[PBEsol (partly with r2SCAN force constants) + T-matrix and Boltzmann transport] ZnInGaO4 [R3m], Ce on Ga's site, ordered model, charge +1, no free-carrier scattering, averaged over directions (remark: the same calculation in r2SCAN missed its lab check on dopants that give free carriers; the defect's scattering is probably a little low; the real, disordered material conducts heat much less well): critical defect density nc for a 10% loss of lattice thermal conductivity (LTC) at 300 K = 3.5e+19 per cm³, critical defect density nc for a 50% loss of lattice thermal conductivity (LTC) at 300 K = 8.7e+20 per cm³